monoclinic Hf₅Ti₂C₇ (hafnium titanium carbide) in C2/m, P_{C} (site 2 of 4), 1 in 21
functional: PBEsol
near-Fermi-level density of states (DOS, window half-width ≈ 0.4 eV): 0.154 states/eV per atom

orthorhombic Ti₄Ru₃Cu intermetallic in Pmmm
functional: BEEF-vdW
near-Fermi-level density of states (DOS, window half-width ≈ 0.4 eV): 0.630 states/eV per atom

rhombohedral ferric oxide (Fe₂O₃) in R3̄c, Br_{O}, 1 in 24
functional: r2SCAN+rVV10
near-Fermi-level density of states (DOS, window half-width ≈ 0.4 eV): 0.291 states/eV per atom
spin polarization near the Fermi level: -90.36 %
maximum site-projected spin moment: 4.052 Bohr magnetons

NbW3S6Se2 in P3m1, neutral W vacancy (site 3 of 3), 48-atom cell
functional: optB88-vdW
near-Fermi-level density of states (DOS, window half-width ≈ 0.4 eV): 0.359 states/eV per atom

In4N3P in P3m1, neutral In vacancy (site 4 of 4), 32-atom cell
functional: HSE06
near-Fermi-level density of states (DOS, window half-width ≈ 0.4 eV): 0.184 states/eV per atom

tetragonal Ca₅AuZn₄ intermetallic in P4/mmm, Sr_{Ca} (site 2 of 3), 10% Sr
functional: HLE17
near-Fermi-level density of states (DOS, window half-width ≈ 0.4 eV): 0.751 states/eV per atom

Ta4AuC2As in P-6m2, Si substituting for As, 1 in 4
functional: MS0
near-Fermi-level density of states (DOS, window half-width ≈ 0.4 eV): 0.353 states/eV per atom

tetragonal MgNi₂P₂ (magnesium nickel phosphide) in I4/mmm, Al_{Ni}, 1 in 10
functional: PBEsol
near-Fermi-level density of states (DOS, window half-width ≈ 0.4 eV): 0.331 states/eV per atom

rock-salt ScS in Fm-3m
functional: r2SCAN+SOC
near-Fermi-level density of states (DOS, window half-width ≈ 0.4 eV): 0.544 states/eV per atom

AlB2 in P6/mmm, Ti substituting for Al, 1 in 24
functional: LDA
near-Fermi-level density of states (DOS, window half-width ≈ 0.4 eV): 0.129 states/eV per atom

orthorhombic Nb₂V₃W₃ intermetallic in Cmmm
functional: r²SCAN
near-Fermi-level density of states (DOS, window half-width ≈ 0.4 eV): 1.054 states/eV per atom
GH: 48.08 GPa
Young's modulus E in the Hill approximation: 134.8 GPa
ΔE_mix vs. Cmmm V₅W₃ and Cmmm Nb₅W₃: 41.00 meV per atom
Poisson's ratio from the Hill-averaged bulk and shear moduli: 0.402
longitudinal acoustic velocity (polycrystalline average): 4.941 km s⁻¹

tetragonal HfIn₂ intermetallic in P4/mmm
functional: r²SCAN
near-Fermi-level density of states (DOS, window half-width ≈ 0.4 eV): 0.655 states/eV per atom